Q: What does DD-PBE0 on HSE06 geometries give for the Y_Zr-Mg_Zr associate in monoclinic ZrO₂ (space group P2₁/c) (charge 0, spin 1/2, about C1 symmetry, nucleus: Zr with 7 O at 2.06 to 2.32 Å, 2.32 Å from the atom with the most spin) (remark: the isotropic part lacks core polarization)?
A: The anisotropic component (A∥ − A_iso)/2 of the ⁹¹Zr hyperfine tensor is -0.56 MHz.